Computed values

When a SbGa₂P₂As(100) slab [Imm2, no. 44] (5.9 Å film) is calculated with GGA-PBE, the surface energy is 0.6 J/m2.

When an ordered Ga₀.₇₅Al₀.₂₅As(010) slab [Cm, no. 8] (8.1 Å film) is calculated with SCAN (remark: doubtful: it includes the strain energy of another functional's geometry), the surface energy is 0.7 J/m2.